Task: estimate the r²SCAN+rVV10 result for the etch step SOCl2(g) → Cl (on 1 Ga) + SOCl (on 1 Ga and 1 N) (SOCl2 breaking its S-Cl bond) on clean GaN(10-10) surface (0.99 nm² cell) (remark: a lower product lies off this path).
Answer: change in the cell's outward dipole (with the products adsorbed, from the surface before the step) -0.28 e Å